First-principles data

Formula & Space group & Case & Method & Remark & Result \\
\hline
Zn$_2$WZr$_5$ & I4/mmm, no. 139 & - & HSE & - & N(E) within ~0.2 eV of E$_F$ 0.882 states/eV per atom \\
Fe2Co & P-3m1 & +2.4% biaxial strain in the (0001) plane, other dimensions held & HSE & - & N(E) within ~0.2 eV of E$_F$ 0.340 states/eV per atom; electron spin polarization in an energy window around E$_F$ -36.52 %; largest atomic spin magnetic moment 3.050 μ_B \\
Cu$_2$Ag$_2$Co & I4/mmm, no. 139 & - & HSE & - & N(E) within ~0.2 eV of E$_F$ 0.230 states/eV per atom; electron spin polarization in an energy window around E$_F$ -6.00 %; largest atomic spin magnetic moment 1.868 μ_B \\
La3Se4 & R-3m & - & DFT-LDA & - & N(E) within ~0.2 eV of E$_F$ 0.303 states/eV per atom \\
Ni5GaP & P4/mmm & - & r²SCAN & - & N(E) within ~0.2 eV of E$_F$ 0.168 states/eV per atom \\
GaAlFeTa$_6$ & P$\bar{6}$, no. 174 & +1% uniaxial strain parallel to [0001] & optB86b-vdW & - & N(E) within ~0.2 eV of E$_F$ 0.593 states/eV per atom \\
Ti$_2$TaC$_2$ & P6$_3$/mmc, no. 194 & - & LAK & - & N(E) within ~0.2 eV of E$_F$ 0.611 states/eV per atom \\
TaWIrRh5 & Amm2 & - & r²SCAN & - & N(E) within ~0.2 eV of E$_F$ 0.559 states/eV per atom; G$_{VRH}$ 159.6 GPa; Hill-averaged Young's modulus 408.8 GPa; Poisson's ratio (Voigt–Reuss–Hill average) 0.281; speed of sound (longitudinal, polycrystalline) 5.800 km/s; transverse wave speed c$_T$ in a polycrystalline solid 3.202 km/s \\
Al$_2$IrSr$_2$ & C2/m, no. 12 & with the lattice vectors of Sr$_2$IrGa$_2$ & GGA-PBEsol & - & N(E) within ~0.2 eV of E$_F$ 0.634 states/eV per atom \\
MgRuAl & Amm2 & - & vdW-DF3-opt1 & - & N(E) within ~0.2 eV of E$_F$ 0.377 states/eV per atom \\
Cu$_3$Ni$_2$Co$_2$ & Imm2, no. 44 & under 4 GPa & r²SCAN & - & N(E) within ~0.2 eV of E$_F$ 0.750 states/eV per atom; electron spin polarization in an energy window around E$_F$ -59.91 %; largest atomic spin magnetic moment 1.903 μ_B \\
Pd$_2$CoTi$_3$Ge$_3$ & Amm2, no. 38 & +1% biaxial strain in (001), no Poisson relaxation & r2SCAN+rVV10 & - & N(E) within ~0.2 eV of E$_F$ 0.763 states/eV per atom \\
Ta2W2Cu & I4/mmm & - & r²SCAN & - & N(E) within ~0.2 eV of E$_F$ 0.613 states/eV per atom; G$_{VRH}$ 81.04 GPa; Hill-averaged Young's modulus 218.6 GPa; elastic constant C$_{11}$ 338.9 GPa; elastic constant C$_{12}$ 220.9 GPa; elastic constant C$_{13}$ 190.1 GPa \\
Al$_2$Rh$_3$Ru$_3$ & Pmmm, no. 47 & - & HSE & - & N(E) within ~0.2 eV of E$_F$ 0.786 states/eV per atom \\
2Ha-tantalum diselenide & - & -2.4% uniaxial strain parallel to [1$\bar{1}$00] & rVV10 & - & N(E) within ~0.2 eV of E$_F$ 0.847 states/eV per atom; total energy per atom referenced to zero strain 5.159 meV atom⁻¹; uniaxial stress σ (positive in tension) -3.026 GPa \\
aluminum & Pa$\bar{3}$, no. 205 & - & WC & doubtful & N(E) within ~0.2 eV of E$_F$ 0.413 states/eV per atom \\
rock salt vanadium nitride & - & - & PBEsol+SOC & - & N(E) within ~0.2 eV of E$_F$ 0.821 states/eV per atom; mean Fermi velocity ⟨v$_F$⟩ 4.487 10⁵ m/s \\
ordered Hf$_{0.5}$Zr$_{0.5}$ & P$\bar{6}$m2, no. 187 & biaxially strained by +2% in the (0001) plane & rSCAN & - & N(E) within ~0.2 eV of E$_F$ 0.767 states/eV per atom; mean Fermi velocity ⟨v$_F$⟩ 3.851 10⁵ m/s; total energy per atom referenced to zero strain 10.86 meV atom⁻¹; average of the two in-plane principal stresses (tension taken as positive) 3.764 GPa \\
FePt4Ni2Pd & Pm & on the lattice of FeCo4Ni2Pd & DFT-LDA & - & N(E) within ~0.2 eV of E$_F$ 1.185 states/eV per atom; electron spin polarization in an energy window around E$_F$ -16.54 %; largest atomic spin magnetic moment 2.364 μ_B \\
BaAl4 & I4/mmm & - & DFT-LDA & - & N(E) within ~0.2 eV of E$_F$ 0.291 states/eV per atom \\
Pd2Si & P-62m & +1% biaxial strain in the (10-10) plane & rev-vdW-DF2 & - & N(E) within ~0.2 eV of E$_F$ 0.218 states/eV per atom \\
molybdenum mononitride & P6$_3$/mmc, no. 194 & - & AM05 & - & N(E) within ~0.2 eV of E$_F$ 0.393 states/eV per atom \\
Zr2RhCu3Al2 & P3m1 & - & optPBE-vdW & - & N(E) within ~0.2 eV of E$_F$ 0.614 states/eV per atom \\
Co2AlSi2 & P-3m1 & +2.25% shear strain between [1-100] and [11-20] & vdW-DF2 & - & N(E) within ~0.2 eV of E$_F$ 0.292 states/eV per atom \\